First-principles data

* amorphous In-Ga-Zn oxide (In:Ga:Zn = 1:2:1), O atom (of those within 4 Å) whose 1s level changes most at an O vacancy (charge 0): DFT (r2SCAN) (remark: such values missed their lab check; a learned potential made the glass; some sites include a lasting rearrangement of the glass) size of the quadrupole coupling C_Q of ¹⁷O (mean over 32 sites) 4.92 MHz, size of the quadrupole coupling C_Q of ¹⁷O (lowest of 32 sites) 1.77 MHz, size of the quadrupole coupling C_Q of ¹⁷O (highest of 32 sites) 7.43 MHz, scatter (1σ) of the size of the quadrupole coupling C_Q of ¹⁷O (over 32 sites) 1.35 MHz, size of the quadrupole coupling C_Q of ¹⁷O (mean over the 7 sites where it's bonded to 2 Ga and 1 Zn) 5.44 MHz, size of the quadrupole coupling C_Q of ¹⁷O (mean over the 3 sites where it's bonded to 2 In and 1 Ga) 5.04 MHz
* a-In–Ga–Zn–O with cation ratio In:Ga:Zn = 4:1:1, O atom (of those within 4 Å) whose 1s level changes most at an O vacancy (charge +2): DFT (r2SCAN) (remark: such values missed their lab check; a learned potential made the glass; some sites include a lasting rearrangement of the glass) size of the quadrupole coupling C_Q of ¹⁷O (mean over 31 sites) 3.68 MHz, size of the quadrupole coupling C_Q of ¹⁷O (lowest of 31 sites) 0.98 MHz, size of the quadrupole coupling C_Q of ¹⁷O (highest of 31 sites) 6.35 MHz, scatter (1σ) of the size of the quadrupole coupling C_Q of ¹⁷O (over 31 sites) 1.51 MHz, size of the quadrupole coupling C_Q of ¹⁷O (mean over the 5 sites where it's bonded to 2 In and 1 Ga) 5.17 MHz, size of the quadrupole coupling C_Q of ¹⁷O (mean over the 4 sites where it's bonded to 2 In, 1 Ga and 1 Zn) 2.86 MHz
* a-In–Ga–Zn–O with cation ratio In:Ga:Zn = 1:3:2, O atom (of those within 4 Å) whose 1s level changes most at an O vacancy (charge 0): HSE06 on r2SCAN geometries (remark: such values missed their lab check; a learned potential made the glass; some sites include a lasting rearrangement of the glass) size of the quadrupole coupling C_Q of ¹⁷O (mean over 32 sites) 4.36 MHz, size of the quadrupole coupling C_Q of ¹⁷O (lowest of 32 sites) 1.67 MHz, size of the quadrupole coupling C_Q of ¹⁷O (highest of 32 sites) 6.33 MHz, scatter (1σ) of the size of the quadrupole coupling C_Q of ¹⁷O (over 32 sites) 1.35 MHz, size of the quadrupole coupling C_Q of ¹⁷O (mean over the 10 sites where it's bonded to 2 Ga and 1 Zn) 5.13 MHz, size of the quadrupole coupling C_Q of ¹⁷O (mean over the 5 sites where it's bonded to 1 Ga and 3 Zn) 3.42 MHz
* amorphous In-Ga-Zn oxide (In:Ga:Zn = 5:1:3), O atom (of those within 4 Å) whose 1s level changes most at an O vacancy (charge +2): HSE06 on r2SCAN geometries (remark: such values missed their lab check; a learned potential made the glass; some sites aren't minima in HSE06; some sites include a lasting rearrangement of the glass) size of the quadrupole coupling C_Q of ¹⁷O (mean over 27 sites) 3.40 MHz, size of the quadrupole coupling C_Q of ¹⁷O (lowest of 27 sites) 1.56 MHz, size of the quadrupole coupling C_Q of ¹⁷O (highest of 27 sites) 6.32 MHz, scatter (1σ) of the size of the quadrupole coupling C_Q of ¹⁷O (over 27 sites) 1.48 MHz, size of the quadrupole coupling C_Q of ¹⁷O (mean over the 6 sites where it's bonded to 2 In and 2 Zn) 2.66 MHz, size of the quadrupole coupling C_Q of ¹⁷O (mean over the 5 sites where it's bonded to 3 In and 1 Zn) 2.11 MHz
* amorphous InGaZnO₄ with a low mass density of 5.24 g cm⁻³, O atom (of those within 4 Å) whose 1s level changes most at an O vacancy (charge +2): DFT (r2SCAN) (remark: such values missed their lab check; a learned potential made the glass; some sites aren't minima in HSE06; most sites include a lasting rearrangement of the glass) size of the quadrupole coupling C_Q of ¹⁷O (mean over the 4 sites where it's bonded to 2 In and 1 Zn) 4.71 MHz
* a-In–Ga–Zn–O with cation ratio In:Ga:Zn = 3:1:1, O atom (of those within 4 Å) whose 1s level changes most at an O vacancy holding one H (charge +1): DFT (r2SCAN) (remark: such values missed their lab check; a learned potential made the glass; some sites include a lasting rearrangement of the glass) size of the quadrupole coupling C_Q of ¹⁷O (mean over the 4 sites where it's bonded to 3 In and 1 Ga) 2.13 MHz
* amorphous In-Ga oxide (In:Ga = 1:5), O atom (of those within 4 Å) whose 1s level changes most at an O vacancy holding one H (charge +1): HSE06 on r2SCAN geometries (remark: such values missed their lab check; a learned potential made the glass; some sites aren't minima in HSE06; some sites include a lasting rearrangement of the glass) size of the quadrupole coupling C_Q of ¹⁷O (mean over 24 sites) 5.44 MHz, size of the quadrupole coupling C_Q of ¹⁷O (lowest of 24 sites) 1.82 MHz, size of the quadrupole coupling C_Q of ¹⁷O (highest of 24 sites) 7.02 MHz, scatter (1σ) of the size of the quadrupole coupling C_Q of ¹⁷O (over 24 sites) 1.30 MHz, size of the quadrupole coupling C_Q of ¹⁷O (mean over the 11 sites where it's bonded to 3 Ga) 5.66 MHz, size of the quadrupole coupling C_Q of ¹⁷O (mean over the 10 sites where it's bonded to 1 In and 2 Ga) 5.96 MHz
* a-InGaO (In:Ga = 1:1), hydroxyl's O at interstitial H (charge -1; with two electrons trapped on metals): LAK on r2SCAN geometries (remark: such values missed their lab check; a learned potential made the glass; some sites may ionize in a larger cell; some sites aren't minima in HSE06; most sites include a lasting rearrangement of the glass; most sites are probably less stable than at charge +1) size of the quadrupole coupling C_Q of ¹⁷O (mean over 32 sites) 5.56 MHz, size of the quadrupole coupling C_Q of ¹⁷O (lowest of 32 sites) 3.53 MHz, size of the quadrupole coupling C_Q of ¹⁷O (highest of 32 sites) 7.18 MHz, scatter (1σ) of the size of the quadrupole coupling C_Q of ¹⁷O (over 32 sites) 0.98 MHz, size of the quadrupole coupling C_Q of ¹⁷O (mean over the 3 sites where it's bonded to 2 Ga) 6.00 MHz, size of the quadrupole coupling C_Q of ¹⁷O (mean over the 9 sites where it's bonded to 2 In and 1 Ga) 5.56 MHz
* a-GaZnO (Ga:Zn = 2:1), O atom (of those within 4 Å) whose 1s level changes most at an O vacancy holding one H (charge +1): DFT (r2SCAN) (remark: such values missed their lab check; a learned potential made the glass; some sites include a lasting rearrangement of the glass) size of the quadrupole coupling C_Q of ¹⁷O (mean over 25 sites) 4.97 MHz, size of the quadrupole coupling C_Q of ¹⁷O (lowest of 25 sites) 2.45 MHz, size of the quadrupole coupling C_Q of ¹⁷O (highest of 25 sites) 6.46 MHz, scatter (1σ) of the size of the quadrupole coupling C_Q of ¹⁷O (over 25 sites) 1.14 MHz, size of the quadrupole coupling C_Q of ¹⁷O (mean over the 7 sites where it's bonded to 2 Ga and 1 Zn) 5.42 MHz, size of the quadrupole coupling C_Q of ¹⁷O (mean over the 3 sites where it's bonded to 2 Ga and 2 Zn) 2.76 MHz